First-principles data

HSE run on Nb-V-Ni compound NbVNi2 (No. 74) finished: near-Fermi-level density of states (DOS, window half-width ≈ 0.4 eV) = 0.527 states/eV per atom, highest zone-center phonon frequency of the computed cell = 292.3 cm⁻¹, energy relative to the composition-weighted average of NbNi and VNi in their P4/nmm forms = 41.57 meV atom⁻¹
GGA-PBEsol run on Y2CN2O2 (No. 194) finished: static dielectric constant = 11.4
GGA-PBEsol run on cesium magnesium silver sulfide CsMgAgS2 (No. 67) finished: volume per atom = 26.5 Å3/atom
HSE run on tantalum gallium carbide Ta2GaC (No. 160) finished: wavenumber of the lowest-lying optical phonon at the Brillouin zone centre (negative if imaginary) = 109.3 cm⁻¹
r²SCAN run on ordered Sc0.25In0.25Ga0.5N (No. 82), same cell size and shape as YInGa2N4 finished: static dielectric constant = 12.4
r²SCAN run on lithium sodium molybdenum selenide LiNaMoSe4 (No. 82) finished: average high-frequency dielectric constant = 4.347, direction-averaged n(0) = 2.085
r²SCAN+SOC run on WTi2Al (P42/mmc) finished: volume per atom = 15.9 Å3/atom
r²SCAN run on CuAl3 (Pm-3n) finished: crystallographic density D_x = 4.038 g cm⁻³, average nearest-neighbour interatomic distance = 2.531 Å, cell parameter a = 4.916 Å, average of the 12 shortest interatomic distances from the Cu site = 2.748 Å
PBEsol+DMFT run on barium lanthanum nickel antimonide BaLaNi2Sb2 (No. 164) finished: maximum long-time d-shell magnetic moment in the paramagnetic phase = 0.133 μB, largest unscreened (instantaneous) d-shell local moment = 0.951 μB, quasiparticle mass enhancement = 1.416
r²SCAN run on hafnium carbide Hf3C (No. 71) (remark: without LO-TO splitting) finished: ω_max(Γ) = 596 cm⁻¹
HSE run on ordered BePbP1.5Sb0.5 (No. 5) (remark: without LO-TO splitting) finished: ω_max(Γ) = 569 cm⁻¹
PET-MAD-S 1.6 (machine-learned potential) run on MgAl2GeN4 (I-42m) finished: bulk modulus B = 183 GPa
GGA-PBEsol run on Mg2HgZn2Te5 (R3m) (remark: doubtful) finished: average high-frequency dielectric constant = 8.645, direction-averaged n(0) = 2.940
optB86b-vdW run on BiSbSeTe2 (No. 10) finished: volume per atom = 31.8 Å3/atom
HSE run on Sr2NBr (No. 160), same cell size and shape as Ca2NBr finished: calculated band gap = 2.81 eV
rev-vdW-DF2 run on ordered Sc0.5In0.5N (No. 59) finished: electron band mass = 0.86 m_e
GGA-PBEsol run on Nb-Mo-Ir-Pt compound Nb2Mo4IrPt (No. 47) finished: Debye temperature Θ_D from the average sound velocity = 372.5 K
r²SCAN run on rubidium sodium zinc selenide RbNaZnSe2 (No. 119) finished: electron band mass = 0.22 m_e
PBEsol+D3(BJ) run on Hg4S2SeTe (P-4m2) (remark: doubtful: it includes the strain energy of another functional's geometry) finished: formation energy per atom = -0.16 eV per atom
PBEsol+DMFT run on Zr2VIn3 (R-3m) finished: calculated band gap = 0.00 eV
GGA-PBEsol run on Lu2Si2Se7 (No. 12) finished: wavenumber of the lowest-lying optical phonon at the Brillouin zone centre (negative if imaginary) = -124.7 cm⁻¹
AM05 run on ordered Sn0.6Ge0.4 (No. 44) finished: calculated band gap = 0.00 eV
GGA-PBEsol run on V2TaSiC4 (No. 156) finished: bulk modulus B = 215 GPa
HSE run on SrScAgTe3 (Cmcm) finished: calculated minimum direct energy gap = 1.350 eV, hole effective mass m_h* harmonically averaged over directions = 0.294 m_e, G_H = 16.99 GPa, VRH-averaged elastic modulus E = 44.73 GPa, Poisson's ratio (Voigt–Reuss–Hill average) = 0.317, v_L (polycrystal) = 3.274 km s⁻¹
GGA-PBEsol run on sodium lithium indium iodide Na2LiInI4 (No. 139) finished: volume per atom = 33.4 Å3/atom
DFT-LDA run on cubic double perovskite TaAlSr2O6, [001] axis strained uniaxially by +2.4% finished: wavenumber of the lowest-lying optical phonon at the Brillouin zone centre (negative if imaginary) = -89.60 cm⁻¹
r²SCAN run on BaTiO3 (P21/m) finished: formation energy per atom = -3.37 eV per atom [expt.: BaTiO3 (P4mm): formation enthalpy -394.8 kcal/mol]
GGA-PBEsol run on barium silver bismuth sulfide BaAgBiS3 (No. 11) (remark: doubtful) finished: hole effective mass m_h* harmonically averaged over directions = 1.414 m_e
HSE12s run on Tl2LiIrCl6 (I4/m) (remark: without LO-TO splitting) finished: ω_max(Γ) = 337 cm⁻¹
HSE run on ordered Sn1.5Si1.5C (No. 156) (remark: without LO-TO splitting) finished: ω_max(Γ) = 812 cm⁻¹
HLE17 run on AlCa2GeP (No. 11) finished: hole effective mass m_h* harmonically averaged over directions = 0.268 m_e
GGA-PBEsol run on Ru3Al2Si (Cmmm) finished: Debye temperature Θ_D from the average sound velocity = 553.8 K